Computed values

r2SCAN+rVV10 predicts that a vacuum-separated Hf₀.₅Zr₀.₅O₂ (110) slab containing 8 cation planes and constructed from the non-centrosymmetric orthorhombic structure (space group Pca2_1) (polar axis c, Hf and Zr in alternate planes, with 1 × (O added as a peroxide) on each face per 37 Å² cell) (remark: not checked against measurements) has a surface energy per unit area (mean of both faces, relative to the crystal and free O2 at 0 K) of 1.95 J m-2, a ΔE vs. bulk m-phase (P21/c) and free O₂ at 0 K of 599.2 meV per cation, a relative energy of the parent bulk polymorph, referenced to bulk monoclinic P21/c of 39.3 meV per cation, an adsorption energy per O atom as peroxide, relative to the bare film and O₂ (negative if favorable) of -0.031 eV, an absolute electrostatic potential energy difference between the vacuum regions on either side of the slab of 0.01 eV and a change in ionization potential relative to the bare film (from the bulk VBM, averaged over both surfaces) of 1.24 eV.

r2SCAN+rVV10 predicts that a cubic-derived (Fm-3m) ZrO₂ (111) film with 5 layers of metal ions and vacuum on both sides (at +3% biaxial strain, bare, held to its symmetry) (remark: not checked against measurements; keeps its phase only while its symmetry is held) has a surface energy per unit area (mean of both faces, relative to the equally strained crystal) of 1.51 J m-2, an energy with respect to strain-free monoclinic bulk (P21/c) of 638.6 meV per cation, a relative energy (vs. this slab's lowest-energy structure found) of 96 meV per cation and an absolute electrostatic potential energy difference between the vacuum regions on either side of the slab of 0.00 eV.

one-shot HSE06 on r2SCAN+rVV10 orbitals and geometries gives an unsupported ultrathin film of alpha-phase Ga₂O₃ (corundum, R-3c) consisting of 10 cation layers parallel to (10-10) (indexed on a 5.0 × 5.0 × 13.4 Å cell, bare) (remark: not checked against measurements) a surface energy per unit area (mean of both faces) of 1.57 J m-2, an energy above bulk β (C2/m) of 401.9 meV per cation and an E(parent) − E(β, C2/m) of 72.4 meV per cation.

one-shot HSE06 on r2SCAN+rVV10 orbitals and geometries gives the 6-cation-layer free-standing (100) slab of C2/m θ-Al₂O₃ (indexed on a 11.8 × 2.9 × 5.6 Å cell, 2×1 cell, with 1 × (3 O replaced by 2 N) on each face per 33 Å² cell) (remark: not checked against measurements) a surface energy per unit area (mean of both faces, relative to the crystal and free NH3 and H2O at 0 K) of 4.11 J m-2, an energy above bulk α (corundum, R-3c) plus free NH₃ and H₂O at 0 K of 741.8 meV per cation, an E(parent) − E(α, corundum, R-3c) of 45.1 meV per cation, a ΔE_rxn for the bare film reacting with NH₃ to release H₂O, per 3 O exchanged for 2 N (negative = exothermic) of 6.986 eV and a change in ionization potential relative to the bare film (from the bulk VBM, averaged over both surfaces) of 1.71 eV.

PBEsol on r2SCAN+rVV10 geometries predicts that a free-standing (100) film of 6 cation layers cut from non-polar orthorhombic (Pbcn) HfO2 (indexed on a 4.9 × 5.7 × 5.2 Å cell, at -3% biaxial strain, bare) (remark: not checked against measurements; it may have no barrier to the lower form; only metastable) has a surface energy per unit area (mean of both faces, relative to the equally strained crystal) of 2.06 J m-2, an energy with respect to strain-free monoclinic bulk (P21/c) of 765.5 meV per cation and an absolute electrostatic potential energy difference between the vacuum regions on either side of the slab of 0.25 eV.

DFT (PBEsol) predicts that the (6-1-50) surface of Co [P63/mmc] (unreconstructed, terrace ending in a close pair of planes, vicinal to (10-10), second lowest-energy edge termination in PBEsol, whose least coordinated atom is Co with 5 neighbours) (remark: not checked against measurements) has a surface energy per unit area of 2.99 J m-2. As measured, Co (phase not stated) has a mean surface energy of 1.95 J/m² (at melting point).

r2SCAN+rVV10 gives free-standing rs-AlN(110) (bulk space group Fm-3m, thickness of 10 cation layers) (2×2 cell, with 5 H2O taken up on each face per 46 Å² cell) (remark: this method missed its lab check) a surface energy per unit area (mean of both faces, relative to the crystal and free H2O at 0 K) of -2.73 J m-2 and an average adsorption energy E_ads per H₂O molecule, referenced to the clean slab (negative if favourable) of -3.753 eV.

one-shot HSE06 on r2SCAN+rVV10 orbitals and geometries predicts that a free-standing rutile (P42/mnm) TiO₂(001) slab with 10 cation layers (2×2 cell, with 3 × (O added as a peroxide) on each face per 84 Å² cell) (remark: not checked against measurements) has a surface energy per unit area (mean of both faces, relative to the crystal and free O2 at 0 K) of 1.60 J m-2, an adsorption energy per O atom as peroxide, relative to the bare film and O₂ (negative if favorable) of 0.491 eV and a change in ionization potential relative to the bare film (from the bulk VBM, averaged over both surfaces) of 1.10 eV.

r2SCAN+rVV10 on rescaled PBEsol geometries gives the (100) face of Pt (platinum) [#225] (unreconstructed) (remark: not checked against measurements) a surface energy per unit area of 2.41 J m-2. When Pt (Fm-3m) is measured, the mean surface energy is 2.28 J/m² (polycrystal).

RPBE on rescaled PBEsol geometries gives the (11-29) surface of Ti [P63/mmc] (unreconstructed, vicinal to (0001)) (remark: not checked against measurements) a surface energy per unit area of 1.93 J m-2. In the lab, Ti (Im-3m) shows a mean surface energy of 1.69 J/m² (solid at melting point).

PBEsol on r2SCAN+rVV10 geometries gives a free-standing rutile (P42/mnm) GeO₂(101) slab with 6 cation layers (2×1 cell, with 1 × (O replaced by 2 F) on each face per 46 Å² cell) (remark: not checked against measurements) a surface energy per unit area (mean of both faces, relative to the crystal and free HF and H2O at 0 K) of 1.05 J m-2, an excess energy over bulk rutile (P42/mnm) and free HF and H₂O at 0 K of 252.6 meV per cation, a surface reaction energy for HF on the bare film, per O swapped for 2 F with H₂O eliminated (negative if downhill) of -1.617 eV and an absolute electrostatic potential energy difference between the vacuum regions on either side of the slab of 0.00 eV.

DFT (PBEsol) gives the (4 3 -1) face of WSi₂ (tungsten disilicide) (C11b structure, unreconstructed, vicinal to (110), third lowest-energy edge termination in PBEsol at midway chemical potentials, whose least coordinated atom is W with 5 neighbours, with 1 fewer Si atom per period than the crystal and its terraces would have) (remark: not checked against measurements) a surface energy per unit area (chemical potentials midway between the pure elements' limits) of 3.02 J m-2.

RPBE on rescaled PBEsol geometries predicts that the (243) face of TiN (titanium mononitride) [#225] (unreconstructed, vicinal to N-ended (111), lowest-energy edge termination in PBEsol at midway chemical potentials, whose least coordinated atom is N with 3 neighbours, with 1 fewer N atom per period than the crystal and its terraces would have) (remark: not checked against measurements; a single point with large forces left, so relaxing it would change the energy) has a surface energy per unit area (chemical potentials midway between the pure elements' limits) of 2.34 J m-2.

LDA on r2SCAN+rVV10 geometries gives a free-standing (110) film of 10 cation layers cut from zinc blende (F-43m) ZnO (indexed on a 4.5 × 4.5 × 4.5 Å cell, 2×2 cell, with 3 HF taken up on each face per 58 Å² cell) (remark: not checked against measurements) a surface energy per unit area (mean of both faces, relative to the crystal and free HF at 0 K) of -0.30 J m-2, an excess energy over bulk wurtzite (space group P63mc) and isolated HF at 0 K of -42.3 meV per cation, a ΔE of the parent bulk phase versus wurtzite (P63mc) of 13.2 meV per cation and an average adsorption energy E_ads per HF molecule, referenced to the clean slab (negative if favourable) of -1.828 eV.

one-shot HSE06 on r2SCAN+rVV10 orbitals and geometries gives a free-standing rutile (P42/mnm) SnO₂(001) slab with 10 cation layers (with 1 HF taken up on each face per 23 Å² cell) (remark: not checked against measurements) a surface energy per unit area (mean of both faces, relative to the crystal and free HF at 0 K) of 0.54 J m-2, a relative energy (bulk P42/mnm rutile plus free HF at 0 K taken as zero) of 152.6 meV per cation and an average adsorption energy E_ads per HF molecule, referenced to the clean slab (negative if favourable) of -2.120 eV.